First-principles data

| crystal | case | method | remark | shortest bond length C-H [Å] | longest bond length C-H [Å] | bond length C-N [Å] | height above the adsorbate-free surface's top heavy atom [Å] |
|---|---|---|---|---|---|---|---|
| α-cristobalite SiO2(101) with 4.9 single silanols per nm² | C atom (in C6H17HfN2Se; bonded to 3 H and N; one of 2 alike) of the adsorbed product of the step O-Hf(NEtMe)3* + H2Se → O-Hf(NEtMe)2(SeH)* + HNEtMe (earlier: Hf(NEtMe)4 binds at O-H and loses NEtMe as HNEtMe), coverage 0.61 per nm² | r2SCAN+rVV10 | the product may have lower forms | 1.09 | 1.10 | 1.45 | 4.0 |